Task: estimate the ωB97X-D3(BJ) result for gaseous Co(CF3)(CO)3⁻ (doublet, anion of: tricarbonyl(trifluoromethyl)cobalt).
Answer: minimum Hirshfeld spin population on a single CO ligand -0.01 and highest spin population of a single coordinated CO from Hirshfeld analysis 0.09